[hybrid DFT (HSE06)] Na3PO3Se (R3c): calculated smallest valence-to-conduction band separation at the same k-point = 5.09 eV
[DFT (PBE)] H2NY2 (P-3m1): density ρ = 5.04 g cm⁻³, signed distance to the hull of all other phases (positive above) = 6 meV/atom, cohesive energy (E_coh) = 4.74 eV/atom, N(E_F) = 0.32 per eV per atom
[r2SCAN+rVV10] BaHgTe2 (I41/amd): density ρ = 6.63 g cm⁻³, signed distance to the hull of all other phases (positive above) = 151 meV/atom, cohesive energy (E_coh) = 2.99 eV/atom
[DFT (PBEsol)] B4NdRh2Ru2 (P-4): volume = 12.3 Å3/atom
[r2SCAN+rVV10] BrNSn (Pmmn): formation energy per atom = -0.25 eV/atom
[DFT (r2SCAN)] YbAg5 (P63mc): shear modulus = 21 GPa, E = 58 GPa
[DFT (PBEsol)] B4ThV (Pbam) (remark: the magnetic order is undecided): maximum local magnetic moment = 0.11 μB, μ_0M_s = 0.02 T, absolute value of the spin polarization at E_F = 9 %, energy gain of the FM state over the most stable alternative spin configuration = 2 meV per magnetic atom
[DFT (PBEsol)] CuHfScZn (F-43m): maximum local magnetic moment = 0.17 μB, μ_0M_s = 0.11 T, absolute value of the spin polarization at E_F = 39 %, energy gain of the FM state over the most stable alternative spin configuration = 6 meV per magnetic atom